r²SCAN+rVV10 gives H2 adsorbed on β-Si3N4(0001) with 6.0 OH and 6.0 NH per nm², carrying the product of O-H* + Mo(NtBu)2(NMe2)2 → O-Mo(NtBu)2(NMe2)* + HNMe2 (1.50 nm² supercell) (remark: the precursor's own reaction is doubtful; the slab has a lower form) a d(H_ads–Mo_surf), shortest of 3.50 Å and an adsorbate net charge from Bader analysis of 0.00 e.
r²SCAN+rVV10 predicts that H2 adsorbed on amorphous HfO2 with 6.7 OH per nm², carrying the product of O-H* + Mo(NMe2)4 → O-Mo(NMe2)3* + HNMe2 (1.19 nm² cell) (remark: one patch of a glass that a learned potential made; the precursor's own reaction is doubtful) has a d(H_ads–Mo_surf), shortest of 3.14 Å and an adsorbate net charge from Bader analysis of -0.01 e.
r²SCAN+rVV10 gives H2 adsorbed on a full inhibitor layer of methanesulfonic acid (bound by MeSO3H → CH3SO3* + ½ H2; 5.9 per nm²) on clean (110) facet of Mo (1.54 nm² supercell) a d(H_ads–Mo_surf), shortest of 1.91 Å, a (d_ads − d_gas)/d_gas for the molecule's most stretched H-H bond of 9 % and an adsorbate net charge from Bader analysis of -0.02 e.